Simulation summary

Q: What does MEAM (force field) give for orthorhombic MnFe2Co2Ni7 (Amm2)?
A: The atomic volume is 11.3 Å³ per atom.

Q: What does PET-OMat-S (machine-learned potential) give for HfCo2 (Fd-3m)?
A: The polycrystalline P-wave velocity is 4.665 km s⁻¹, the shear sound speed (polycrystalline) is 2.432 km s⁻¹ and the θ_D from the mean sound velocity is 340.6 K.
As measured, it has a Debye temperature of 368 K (from elastic constants).